Simulation summary

Hg4SSeTe2 [I-42m]; Stillinger-Weber (force field); volume 30.0 Å³/atom